Simulation summary

HSE06 hybrid DFT gives mercury incorporated on the hafnium sublattice (Hg_Hf) in monoclinic HfO2 (P2_1/c, No. 14) (most favourable atomic arrangement for each defect charge) (remark: the supercell may bias an open shell's anisotropy; a charge isn't stable at this strain; not checked against measurements) a (0/-1) charge transition level above the VBM at +1.5% hydrostatic volume change of 1.401 eV and a thermodynamic transition level ε(0/-1) relative to the valence band maximum under +2% biaxial strain in the (001) plane of 1.462 eV.